Computed values

Crystal  System  Theory  Remark  Mean position of the minority-spin V d resonance in the conduction band with respect to the valence band top [eV]  Minority-spin V d conduction-band level bottom above the VBM [eV]  top of the minority-spin V d level in the conduction band above the valence band edge [eV]  Electron filling of the minority-spin vanadium d level within the conduction band [%]  Percentage of the minority-spin V d level in the conduction band residing on the V atom [%]
V-substituted 3C-SiC (F-43m, 1.56% of the Si sublattice, dopant concentration 7.6×10²⁰ cm⁻³)  ordered neutral dopants, r2SCAN lattice parameters of the pristine host, site symmetry -42m, spin-orbit coupling neglected  TASK on r²SCAN geometries  not checked against measurements; another form is close in energy, and other methods may prefer it  3.56  2.82  4.35  0.0  54